{"compound": "pristine TiN(100)", "system": "ordered monolayer of the thiol C12H10S (R-SH → RS* + ½ H2, R = biphenyl-4-yl), surface density 4.48 molecules per nm², 2 in each cell", "method": "BEEF-vdW on rev-vdW-DF2 geometries", "remark": "not checked against measurements", "average reaction energy per adsorbate (uncoated surface and gas as reference, negative = favourable) [eV]": -1.10, "work function of the bare surface [eV]": 3.14}
{"compound": "bare Mo(110)", "system": "ordered monolayer of the phosphonic acid C18H39O3P (R-PO(OH)2 → RPO3H* + ½ H2, R = octadecyl), 3.58 molecules per nm², 1 per cell", "method": "r²SCAN+rVV10 on rev-vdW-DF2 geometries", "remark": "not checked against measurements", "average reaction energy per adsorbate (uncoated surface and gas as reference, negative = favourable) [eV]": -4.31, "work function of the bare surface [eV]": 4.76}
{"compound": "pristine Cu2O(111)", "system": "ordered monolayer of the sulfonic acid C10H5F17O3S (R-SO3H → RSO3* + H*, R = 1H,1H,2H,2H-perfluorodecyl, H* on a surface anion), surface density 1.61 molecules per nm², 1 in each cell", "method": "BEEF-vdW on rev-vdW-DF2 geometries", "remark": "not checked against measurements; a non-stoichiometric surface may be more stable; includes a rearrangement of the surface", "average reaction energy per adsorbate (uncoated surface and gas as reference, negative = favourable) [eV]": -2.58}
{"compound": "bare wurtzite ZnO(10-10)", "system": "ordered monolayer of the phosphonic acid C4H11O3P (R-PO(OH)2 → RPO3H* + H*, R = butyl, H* on a surface anion), surface density 2.39 molecules per nm², 2 in each cell", "method": "rev-vdW-DF2", "remark": "not checked against measurements; protons moved, so the layer isn't quite the equation's product", "average reaction energy per adsorbate (uncoated surface and gas as reference, negative = favourable) [eV]": -3.58, "grafting energy per unit area from the vapour onto the ungrafted surface (negative = favourable) [eV/nm²]": -8.5}